[r2SCAN] trigonal Na1 O3 Ti2 (0001) (P-3m1, trigonal): workfunction = 2.9 eV
[r2SCAN+rVV10] monoclinic B7 F64 Fe1 Sb8 (20-1) (Pm, monoclinic) (remark: perhaps lowered by a distortion): surface formation energy = 0.1 J m⁻²
[the study of a defect (r2SCAN, against HSE06's band edges, with one trapped carrier's self-interaction removed)] tetragonal Ge1 S4 Si1 (I-4, tetragonal), interstitial H atom: ΔHf of the defect at EF = E_VBM + Eg/2 in its most favorable growth limit = 1.29 eV
[r2SCAN] La4FeIr5 (C2/m): largest atom-resolved magnetic moment = 2.98 Bohr magnetons, μ_0M_s = 0.00 T, modulus of the electron spin polarization P(EF) = 0.00 %, energetic preference for ferromagnetism over the lowest-lying alternative ordering = -15 meV per magnetic atom
[r2SCAN+rVV10] Sr9Bi2Te6 (P21/c), neutral Te vacancy, Te-rich: ΔEf = 4.5 eV
[RPBE] Hf2Ni12P7 (P-6): RPBE adsorption energy of COOH = -1.61 eV, RPBE adsorption energy of HCOO = -2.80 eV, E_ads(COOH) − E_ads(HCOO) (RPBE) = 1.200 eV
[r2SCAN] NiIr2Ge6 (P4/mbm): formation energy per atom = -0.2 eV per atom
[G₀W₀@r2SCAN, with the vacuum from r2SCAN] Ba4Nb2O9 (P63/m), (0001) surface: EA (G0W0, most stable surface) = -1.07 eV, G0W0 ionization potential of the most stable surface = 4.58 eV
[r2SCAN+rVV10] CsNaLu2Te4 (P63/mmc): formation energy per atom = -1.5 eV per atom
[r2SCAN+rVV10] hexagonal Cu1 Eu1 Sb1 (P6₃/mmc, hexagonal): volume = 24 Å³/atom
[r2SCAN] Hf2In2C (R-3m): formation energy per atom = -0.6 eV per atom
[HSE06] trigonal Hf1 N4 Si2 (P-3m1, trigonal): calculated bandgap = 2.2 eV
[r2SCAN] Cd3ZnO4 (R32): high-frequency dielectric constant ε∞ (r2SCAN) = 4.77
[HSE06] rhombohedral N2 W1 Zn1 (R3m, rhombohedral): calculated bandgap = 0.6 eV
[r2SCAN] Ga4BN5 (P-4m2), (100) surface: surface formation energy = 1.7 J m⁻²
[a learned potential, on a structure that the potential relaxed and DFT didn't] KPt5Si3 (C2): MLIP-relaxed volume (no DFT relaxation) = 18.55 Å³/atom, E_f (MLIP energy and geometry, not DFT-relaxed) = -0.288 eV per atom, energy relative to competing phases from a machine-learning potential, on a geometry optimized with the potential but not with DFT = 316 meV/atom
[r2SCAN] rhombohedral Ba3 O9 Y4 (02-27) (R3, rhombohedral): surface formation energy = 1.0 J m⁻²
[HSE06] triclinic Bi6 Mg1 O20 P4 (P-1, triclinic): formation energy per atom = -1.9 eV per atom
[r2SCAN] AgAlSnS4 (I-4), (110) surface: surface formation energy = 0.6 J m⁻²
[r2SCAN] C49 zirconium disilicide (021) (remark: on (021), nearest to Si): r²SCAN barrier height Eb for dissociative chemisorption of gaseous H₂ = 0.26 eV, dissociation barrier of adsorbed H₂ (r2SCAN) = 0.35 eV, ETS(H₂ dissociation, r²SCAN) = 0.26 eV, final-state energy for H₂ dissociation onto adjacent sites (r2SCAN) = -0.07 eV
[r2SCAN+rVV10] cubic Al1 Co2 Ga1 (Fm-3m, cubic): incompressibility = 183 GPa
[r2SCAN] tetragonal Hf3 Ni1 S6 (I4₁/amd, tetragonal): calculated bandgap = 0.0 eV
[r2SCAN] tetragonal Nd1 O4 Pa1 (I4₁/amd, tetragonal): formation energy per atom = -3.9 eV per atom
[r2SCAN] tetragonal Pd2 Zr1 (I4/mmm, tetragonal): formation energy per atom = -0.8 eV per atom
[HSE06] trigonal lithium strontium germanate (P3₁21, trigonal): calculated min. direct gap = 5.79 eV
[r2SCAN] rhombohedral Hf3 N4 Na1 (R-3m, rhombohedral): incompressibility = 165 GPa
[r2SCAN+rVV10, against HSE06's band edges] monoclinic Ge3 Hg1 I12 Zn2 (Pm, monoclinic), Ga dopant on a Ge site (remark: relaxed again to a c axis 6% shorter than its try's): donor ionisation energy (EC − ED) = 0.60 eV, acceptor charge transition level referenced to the VBM = 1.09 eV, depth of the deepest CTL from the closest band edge = 0.60 eV
[the study of a defect (r2SCAN, against HSE06's band edges)] orthorhombic Ge2 O6 Pt1 (Pbcn, orthorhombic), interstitial Cu atom: ΔHf of the defect at EF = E_VBM + Eg/2 in its most favorable growth limit = 4.25 eV, formation energy of interstitial Cu at mid-gap, referenced to elemental Cu = 3.36 eV
[HSEsol] rhombohedral B2 O6 Si1 Zn1 (R-3, rhombohedral): calculated bandgap = 7.5 eV
[HSEsol] orthorhombic tin(IV) oxide (Pbca, orthorhombic): formation energy per atom = -1.7 eV per atom; vs lab value: SnO2 (rutile, P42/mnm): formation enthalpy -138.8 kcal/mol
[r2SCAN] hexagonal hafnium molybdate (P6₃/m, hexagonal): weighted surface energy γ̄ (Wulff shape) = 0.41 J m⁻², Wulff area ratio A_{hkl}/A_total for the dominant form = 68 %, flatness of the minimum-surface-energy crystal shape = 1, equilibrium crystal shape (ECS) elongation = 1.76, degree of sphericity of the equilibrium crystal habit = 0.88, E_form (5 nm NP) = -2.439 eV per atom
[r2SCAN] Tm2Ru2Sn (C2/c): incompressibility = 114 GPa